We ran DFT (PBE) on BiCuOTe (P4/nmm) (remark: doubtful: it includes the strain energy of another functional's geometry) and found that its formation energy is -0.51 eV per atom. We ran MS2 on ordered Ge2Sn0.5Si0.5N4 (Pm) (remark: doubtful: it includes the strain energy of another functional's geometry) and found that its formation energy is -0.13 eV per atom. When ordered AlP0.5As0.5 (R3m) is calculated with PET-OMat-S (machine-learned potential), the formation energy is -0.55 eV per atom. We ran optB86b-vdW on ordered Hg0.5Zn0.5S (R3m) (remark: doubtful: it includes the strain energy of another functional's geometry) and found that its formation energy is -0.51 eV per atom. When cotunnite-type zirconia (Pnma) is calculated with r²SCAN+D3(BJ)-ATM, the formation energy is -3.70 eV per atom. In the lab, ZrO2 (monoclinic, P21/c) shows a formation enthalpy of -261.5 kcal/mol (298 K). We ran SevenNet-l3i5 (machine-learned potential) on alpha-cadmium sulfate (Pmn21) and found that its formation energy is -1.36 eV per atom. In experiments on CdSO4 (Pmn21), the formation enthalpy is -933.4 kJ/mol (single crystal, 298 K). We ran DFT (PBE) on 2H delafossite AlAuO2 and found that its formation energy is -1.89 eV per atom. We ran r2SCAN meta-GGA on cristobalite-type boron arsenate (I-4) and found that its formation energy is -1.83 eV per atom.